First-principles data

dehydrated a-SiO2 (1.4 free OH nm⁻², strained and exposed Si), reaction SiH4 → SiH3* + H*, surface cell area 1.45 nm², p = 10 Pa; transition-state theory on HSE06-D3(BJ)//r2SCAN+rVV10 (remark: r2SCAN+rVV10 missed its lab check on sticking probabilities; one patch of a glass that a learned potential made; the product can fall back, so it assumes a further step that takes 1 s; the slab has a lower form; with estimated vibrations); log10 of net reaction events per site per second at 150 °C, disregarding competing reactions: 0.5; log10 of net reaction events per site per second at 250 °C, disregarding competing reactions: 0.6; log10 of net reaction events per site per second at 350 °C, disregarding competing reactions: -0.5; log10 of net reaction events per site per second at 450 °C, disregarding competing reactions: -2.0